{"compound": "Ge2NbN4", "space_group": "P63/mmc", "method": "r2SCAN", "mass per unit volume [g/cm3]": 5.91, "energy relative to competing phases [meV atom⁻¹]": 48, "crystal binding energy relative to isolated atoms [eV atom⁻¹]": 5.23, "Fermi-level density of states [per eV per atom]": 0.20}
{"compound": "HfTi5N6", "space_group": "C2/m", "method": "r2SCAN", "mass per unit volume [g/cm3]": 7.03, "energy relative to competing phases [meV atom⁻¹]": 21, "crystal binding energy relative to isolated atoms [eV atom⁻¹]": 6.79, "Fermi-level density of states [per eV per atom]": 0.41}
{"compound": "K(BF4)Xe2", "space_group": "I-4", "system": "no spin", "method": "r²SCAN+rVV10", "mass per unit volume [g/cm3]": 2.46, "crystal binding energy relative to isolated atoms [eV atom⁻¹]": 3.72}
{"compound": "PdBe2", "space_group": "P6_3/mmc, no. 194", "method": "r2SCAN", "mass per unit volume [g/cm3]": 6.91, "energy relative to competing phases [meV atom⁻¹]": 34, "crystal binding energy relative to isolated atoms [eV atom⁻¹]": 4.31, "Fermi-level density of states [per eV per atom]": 0.27}
{"compound": "La3ThSi8", "space_group": "P-4m2", "method": "r2SCAN", "mass per unit volume [g/cm3]": 5.63, "energy relative to competing phases [meV atom⁻¹]": 14, "crystal binding energy relative to isolated atoms [eV atom⁻¹]": 5.26, "Fermi-level density of states [per eV per atom]": 0.51}
{"compound": "Pb2GeTa4O13", "space_group": "P2_1, no. 4", "method": "r2SCAN", "mass per unit volume [g/cm3]": 7.98, "energy relative to competing phases [meV atom⁻¹]": 11}
{"compound": "Li7Si2", "space_group": "P-3m1", "method": "r2SCAN", "mass per unit volume [g/cm3]": 1.31, "energy relative to competing phases [meV atom⁻¹]": 19, "crystal binding energy relative to isolated atoms [eV atom⁻¹]": 2.50, "Fermi-level density of states [per eV per atom]": 0.24, "observed": "Li7Si2 (Pbam): density = 1.292 g/cm³"}
{"compound": "TlTe", "space_group": "Fm-3m, no. 225", "method": "r2SCAN", "mass per unit volume [g/cm3]": 8.46, "energy relative to competing phases [meV atom⁻¹]": 62, "crystal binding energy relative to isolated atoms [eV atom⁻¹]": 2.40, "Fermi-level density of states [per eV per atom]": 0.53, "observed": "TlTe (tetragonal, I4/mcm): density = 8.42 g/cm³"}
{"compound": "Sc3GeSe2", "space_group": "Immm, no. 71", "method": "r²SCAN+rVV10", "mass per unit volume [g/cm3]": 4.95, "energy relative to competing phases [meV atom⁻¹]": -21, "crystal binding energy relative to isolated atoms [eV atom⁻¹]": 5.30, "Fermi-level density of states [per eV per atom]": 0.31}
{"compound": "PbBi2S4", "space_group": "R-3m, no. 166", "method": "r²SCAN+rVV10", "mass per unit volume [g/cm3]": 6.84, "energy relative to competing phases [meV atom⁻¹]": 27, "crystal binding energy relative to isolated atoms [eV atom⁻¹]": 3.42, "observed": "PbBi2S4 (galenobismutite, Pnma): density = 7.04 g/cm³"}
{"compound": "TiNiZn2", "space_group": "F-43m, no. 216", "method": "r2SCAN", "mass per unit volume [g/cm3]": 7.51, "energy relative to competing phases [meV atom⁻¹]": 22, "crystal binding energy relative to isolated atoms [eV atom⁻¹]": 3.38, "Fermi-level density of states [per eV per atom]": 0.42}
{"compound": "GeSiO(PO4)2", "space_group": "P1", "method": "r2SCAN", "mass per unit volume [g/cm3]": 2.95, "energy relative to competing phases [meV atom⁻¹]": -5, "crystal binding energy relative to isolated atoms [eV atom⁻¹]": 5.53}
{"compound": "Al5Si3", "space_group": "Pmma", "method": "r2SCAN", "mass per unit volume [g/cm3]": 2.59, "energy relative to competing phases [meV atom⁻¹]": 58, "crystal binding energy relative to isolated atoms [eV atom⁻¹]": 3.94, "Fermi-level density of states [per eV per atom]": 0.26}
{"compound": "NdN", "space_group": "P63/mmc", "method": "r2SCAN", "mass per unit volume [g/cm3]": 6.60, "observed": "NdN (Fm-3m): density = 7.693 g/cm³ (X-ray)"}
{"compound": "β-AlF3", "method": "r2SCAN", "mass per unit volume [g/cm3]": 2.86, "energy relative to competing phases [meV atom⁻¹]": 8, "crystal binding energy relative to isolated atoms [eV atom⁻¹]": 5.42, "observed": "AlF3 (R-3c): density = 3.07 g/cm³ (288 to 298 K), cohesive energy = 2067.5 kJ/mol (298 K, standard enthalpy of atomisation)"}
{"compound": "Cs2HgSiSe4", "space_group": "Fddd, no. 70", "method": "r2SCAN", "mass per unit volume [g/cm3]": 4.61, "crystal binding energy relative to isolated atoms [eV atom⁻¹]": 3.03}
{"compound": "Zr4B6S", "space_group": "P6_3/mmc, no. 194", "method": "PBEsol", "mass per unit volume [g/cm3]": 6.18, "energy relative to competing phases [meV atom⁻¹]": 15, "Fermi-level density of states [per eV per atom]": 0.12}
{"compound": "AgGa2Si2AsP4", "space_group": "P1, no. 1", "method": "r2SCAN", "mass per unit volume [g/cm3]": 4.13, "crystal binding energy relative to isolated atoms [eV atom⁻¹]": 3.71}
{"compound": "ScZr2Ti3CuTe2", "space_group": "Amm2, no. 38", "method": "r²SCAN+rVV10", "mass per unit volume [g/cm3]": 6.59, "energy relative to competing phases [meV atom⁻¹]": 28, "crystal binding energy relative to isolated atoms [eV atom⁻¹]": 5.03, "Fermi-level density of states [per eV per atom]": 0.72}
{"compound": "ZnAl5", "space_group": "P63/mmc", "method": "r2SCAN", "mass per unit volume [g/cm3]": 3.53, "energy relative to competing phases [meV atom⁻¹]": 11, "crystal binding energy relative to isolated atoms [eV atom⁻¹]": 3.23, "Fermi-level density of states [per eV per atom]": 0.28}
{"compound": "SnS", "space_group": "P2_13, no. 198", "method": "r²SCAN+rVV10", "mass per unit volume [g/cm3]": 4.72, "energy relative to competing phases [meV atom⁻¹]": 52, "crystal binding energy relative to isolated atoms [eV atom⁻¹]": 3.74, "observed": "SnS (Pnma): density = 5.08 g/cm³ (288 to 298 K), cohesive energy = 682 kJ/mol (heats of formation)"}
{"compound": "Al6C5", "space_group": "R-3c, no. 167", "method": "HSE06", "mass per unit volume [g/cm3]": 2.32, "energy relative to competing phases [meV atom⁻¹]": 636}
{"compound": "Bi2O2(TeO3)", "space_group": "Cmce, no. 64", "method": "r²SCAN+rVV10", "mass per unit volume [g/cm3]": 8.06, "energy relative to competing phases [meV atom⁻¹]": 14, "crystal binding energy relative to isolated atoms [eV atom⁻¹]": 4.04, "observed": "Bi2O2(TeO3) (smirnite, Aem2): density = 7.78 g/cm³ (specific gravity)"}
{"compound": "Bi2GeSe4", "space_group": "R-3m, no. 166", "method": "r²SCAN+D4", "mass per unit volume [g/cm3]": 6.98, "energy relative to competing phases [meV atom⁻¹]": 28}
{"compound": "Li2Y6N7", "space_group": "R-3m, no. 166", "method": "r2SCAN", "mass per unit volume [g/cm3]": 5.24, "energy relative to competing phases [meV atom⁻¹]": 53, "crystal binding energy relative to isolated atoms [eV atom⁻¹]": 5.69, "Fermi-level density of states [per eV per atom]": 0.39}
{"compound": "PtSe4", "space_group": "P2_1/c, no. 14", "method": "r²SCAN+rVV10", "mass per unit volume [g/cm3]": 7.46, "energy relative to competing phases [meV atom⁻¹]": 64, "crystal binding energy relative to isolated atoms [eV atom⁻¹]": 3.59, "Fermi-level density of states [per eV per atom]": 0.21}
{"compound": "LiBeSb", "space_group": "P6_3mc, no. 186", "method": "r2SCAN", "mass per unit volume [g/cm3]": 4.50, "energy relative to competing phases [meV atom⁻¹]": 15, "crystal binding energy relative to isolated atoms [eV atom⁻¹]": 2.97}
{"compound": "Ba2Re2O9", "space_group": "Pnma", "method": "r2SCAN", "mass per unit volume [g/cm3]": 6.02, "crystal binding energy relative to isolated atoms [eV atom⁻¹]": 5.81}
{"compound": "Ta2B2N", "space_group": "P-6m2, no. 187", "method": "PBEsol", "mass per unit volume [g/cm3]": 13.61, "energy relative to competing phases [meV atom⁻¹]": 153, "Fermi-level density of states [per eV per atom]": 0.33}
{"compound": "Cs4CdGa12Bi6P4", "space_group": "I-43m", "method": "r2SCAN", "mass per unit volume [g/cm3]": 6.54, "crystal binding energy relative to isolated atoms [eV atom⁻¹]": 2.73}
{"compound": "CaTaN2", "space_group": "R-3m", "method": "r2SCAN", "mass per unit volume [g/cm3]": 8.61, "energy relative to competing phases [meV atom⁻¹]": 16, "crystal binding energy relative to isolated atoms [eV atom⁻¹]": 6.34, "Fermi-level density of states [per eV per atom]": 0.31}
{"compound": "Ti3Nb2Fe4CuAs5", "space_group": "I-4m2", "method": "r2SCAN", "mass per unit volume [g/cm3]": 7.30, "energy relative to competing phases [meV atom⁻¹]": 146, "crystal binding energy relative to isolated atoms [eV atom⁻¹]": 4.74}